When nitrogen on the silicon sublattice at the Si core of a basal 90° Shockley partial in SiC (silicon carbide) (space group P6₃mc) (4H polytype, Burgers vector 1/3⟨1-100⟩, line along ⟨11-20⟩, glide plane (0001), core structure: glide set, with the double-period reconstruction, one defect per 12.3 Å of line) is calculated with r2SCAN meta-GGA (remark: this method missed its lab check in Si), the defect–dislocation interaction energy, attraction counted as positive, Fermi energy 0.48 eV above the valence band edge is 2.90 eV and the defect–dislocation interaction energy, attraction counted as positive, Fermi energy 2.4 eV above the valence band edge is 3.66 eV.
We ran r2SCAN meta-GGA on Cu_In at the P core of the perfect 60° dislocation in InP (indium phosphide) (space group F4̄3m) (Burgers vector 1/2⟨110⟩, line along ⟨110⟩, glide plane (111), core structure: glide set, with a 5/7 ring and a single period, one defect per 16.7 Å of line) (remark: this method missed its lab check in Si; the core shifts or is rebuilt, so it depends on the defects' spacing) and found that its binding energy to the dislocation in charge state 0 (positive = attractive) is 1.51 eV.
When interstitial Zn atom at the Ga-type core of a perfect 60-degree dislocation in GaAs (gallium arsenide) (space group F4̄3m) (Burgers vector 1/2⟨110⟩, line along ⟨110⟩, glide plane (111), core structure: glide set, with a 5/7 ring and a single period, one defect per 16.0 Å of line) is calculated with r2SCAN meta-GGA (remark: this method missed its lab check in Si; the core shifts or is rebuilt, so it depends on the defects' spacing), the defect–dislocation interaction energy, attraction counted as positive, Fermi energy 0.16 eV above the valence band edge is 0.80 eV and the defect–dislocation interaction energy, attraction counted as positive, Fermi energy 0.72 eV above the valence band edge is 1.92 eV.
We ran r2SCAN meta-GGA on interstitial Au in the core of the full 60° dislocation of Si (silicon) (space group Fd3̄m) (Burgers vector 1/2⟨110⟩, line along ⟨110⟩, glide plane (111), core structure: glide set, with a 5/7 ring and its core atoms paired along the line, one defect per 15.4 Å of line) (remark: this method missed its lab check) and found that its binding energy to the dislocation in charge state 0 (positive = attractive) is 2.08 eV and its binding energy to the dislocation in charge state -1 (positive = attractive) is 2.60 eV.